Simulation summary

formula & symmetry & case & method & remark & result \\
\hline
gallium monoarsenide & F-43m, cubic & ordered substitutional alloy with Ge occupying 1/8 of the Ga sites, Ga7GeAs8 (F-43m), uncharged cell, pure shear stress on (111) along [11-2], other stresses zero & RPBE & - & Cauchy shear stress at 21% shear strain 3.50 GPa; Cauchy shear stress at 24.5% shear strain 3.86 GPa; Cauchy shear stress at 28% shear strain 4.14 GPa; Cauchy shear stress at 31.5% shear strain 4.36 GPa; Cauchy shear stress at 35% shear strain 4.51 GPa; Cauchy shear stress at 38.5% shear strain 4.55 GPa \\
initially clean Nb(110) after adsorption of 9.8 H atoms per nm² & - & A = 0.92 nm² per surface cell & r²SCAN+rVV10 & this method missed its lab check on level shifts & work function 4.44 eV; ΔWF vs. unmodified surface -0.25 eV \\
the aqueous cleavage of the Si-C bond of Si(OH)F2-CH3 (a cluster model of a low-k organosilicate) by water (helped by ethylenediamine) & - & 3 further explicit waters, etchant at 1 mol/L, associative path & ωB97M-V/SMD//B3LYP-D4 & this method missed its lab check; the change with temperature is unreliable & Gibbs free energy of activation ΔG‡ at 80 °C for the greatest climb from the reactants or any previously reached minimum 151.2 kJ mol⁻¹; log10 of the Eyring rate constant per bond (s⁻¹) at 80 °C and 1 M etchant -9.5 \\
uncovered (111) face of CoSi2 with a terminal silicon–cobalt–silicon trilayer & - & reacted SnCl4 (split into Cl2Sn (on Co and Si) and 2 × Cl (on Co and Si)), areal coverage of 0.91 per square nanometer & r²SCAN on r²SCAN+rVV10 geometries & other products may be lower & Φ (with adsorbate) 4.81 eV \\
α-cristobalite SiO2(101) with 4.9 single silanols per nm² & - & band of the bend of OH bonded to Si (one mode per cell) at the reacting site after the step O-SiMe3* + GaMe3 → O-GaMe2* + SiMe4 (earlier: SiMe3(NMe2) binds at O-H and loses NMe2 as HNMe2), 1.6 nm² cell & rev-vdW-DF2 & such values missed their lab check in r2SCAN+rVV10; the product may have lower forms & harmonic frequency 1019 1/cm \\
a-Ga-Zn-O (cation ratio Ga:Zn = 5:1) & - & Ga atom (neighbours O at 1.82, 1.87, 1.94, 1.95 and 2.05 Å; nearest metal Ga at 2.85 Å; 3.02 Å from the defect) at an O vacancy (charge +2; the missing O was bonded to 3 Ga; nearest metals Ga at 2.6 Å, Ga at 2.7 Å, Ga at 2.8 Å, Ga at 3.0 Å and Ga at 3.4 Å) & HSE06 ΔSCF on r²SCAN geometries & not checked against measurements; a learned potential made the glass; without the cell's charged background, about 0.2 eV higher per unit of positive charge & Ga 2p binding energy relative to the average for gallium in the defect-free film -0.20 eV \\
gaseous BMe2(tBu) & - & name: (tert-butyl)dimethylborane & ωB97M-V without VV10//ωB97X-D3(BJ) & - & magnitude of the dipole moment 0.13 D \\
iridium & Fm-3m, cubic & surface step with line direction [1-10] on the (110) plane, non-reconstructed (5 5 -1) vicinal slab, 1 ML step height, 9.6 Å terrace width & RPBE on rescaled PBEsol geometries & the same calculation in r2SCAN+rVV10 missed its lab check; not converged with the slab's thickness or the k-mesh; the unreconstructed terrace may be unstable against steps & step formation energy E_step per unit cell along the step -117 meV; step formation energy β per unit length -42.7 meV/Å \\
reaction [Pb(C3H4N2)(H2O)3]²⁺ + C3H4N2 ⇌ [Pb(C3H4N2)2(H2O)2]²⁺ + H2O in aqueous solution & - & ligand, in any protonation state: imidazole & ωB97M-V/SMD//B3LYP-D4 with 12 explicit outer waters plus a DLPNO-CCSD(T) correction found without them & the same calculation in ωB97M-V/SMD missed its lab check; the method's mean absolute error on like measurements is 2.3 log units & log10 of the stability constant at 25 °C 0.9 \\
a-Ga-Zn-O (cation ratio Ga:Zn = 1:5) & - & O atom (bonded to 4 Zn; 2.38 Å from the defect) at an O vacancy (charge +2; the missing O was bonded to 1 Ga and 3 Zn; nearest metals Zn at 1.8 Å, Zn at 2.1 Å, Zn at 2.3 Å, Ga at 2.5 Å and Zn at 3.2 Å) & HSE06 on r²SCAN geometries & such values missed their lab check; a learned potential made the glass & C_Q (e²qQ/h) of ¹⁷O -1.59 MHz \\
surface-hydroxylated α-Al2O3(0001) with bridge-bonded OH at an areal density of 15.3 nm⁻² & - & band of the Hf-O stretch of O bonded to two Al and Hf (mixed with the Al-O stretch of O bonded to two Al and Hf; one mode per cell) at the reacting site after the step O-HfCl3* + H2O → O-HfCl2(OH)* + HCl (earlier: HfCl4 binds at O-H and loses Cl as HCl), A_cell = 1.4 nm² & DFT (PBEsol) & not checked against measurements; the product may have lower forms; rough, from few k-points & integrated IR absorption intensity per cell, summed over both in-plane polarisations 240 km/mol \\
amorphous In-Ga-Zn oxide (In:Ga:Zn = 5:1:3) & - & O atom (neighbours Ga at 1.85 Å (which has 4 O), Zn at 2.04 Å (4 O), In at 2.11 Å (5 O), Zn at 2.26 Å (4 O); 3.52 Å from the defect) at an O vacancy (charge +2; the missing O was bonded to 1 In, 1 Ga and 1 Zn; nearest metals Ga at 1.8 Å, Zn at 2.1 Å, In at 2.4 Å, Zn at 3.3 Å and In at 3.4 Å) & LAK on r²SCAN geometries & such values missed their lab check; a learned potential made the glass & C_Q (e²qQ/h) of ¹⁷O -2.56 MHz; quadrupolar asymmetry parameter ηQ 0.80 \\
InGaZnO4 (R3m) with Ta on 4% of the In sites (4.9×10²⁰ cm⁻³) & - & crystal with Ga and Zn in separate layers, periodic array of neutral dopants, at the undoped r2SCAN lattice, no spin-orbit coupling & TASK on r²SCAN geometries & not checked against measurements & centre of the Ta d level in the conduction band measured from the top of the valence band 4.04 eV; energy above the valence band edge of the bottom of the conduction-band Ta d level 3.76 eV; upper edge of the tantalum d resonance in the conduction band with respect to the valence-band maximum 4.21 eV; Ta d-level filling in the conduction band 0.0 %; percentage tantalum character of the resonant Ta d level in the conduction band 60 % \\
H2O adsorbed on Ru(0001) precovered with 2.5 acac per nm² & - & 1.59 nm² cell, acac: acetylacetonate & optB88-vdW//rev-vdW-DF2 & the same calculation in rev-vdW-DF2 missed its lab check on clean surfaces; the clean surface's cell may differ in width & E_ads − E_ads(clean surface), positive if weaker -0.64 eV \\
MgZn3Se4 & P-43m, cubic & point defect Co_Mg, chemically ordered alloy & r²SCAN with HSE06 band edges & less sure for a partly filled d or f shell; the host's gap may be too narrow; this method missed its lab check & transition level ε(-/0) measured from the VBM 2.50 eV; transition level ε(-/0) measured down from the CBM 0.14 eV \\
Ni(iPr-dad)2 adsorbed on Ni(111) & - & iPr-dad: 1,4-diisopropyl-1,4-diazabutadiene & rev-vdW-DF2 & - & adsorption-induced change in zero-point energy -0.05 eV; q_ads (Bader) -0.50 e \\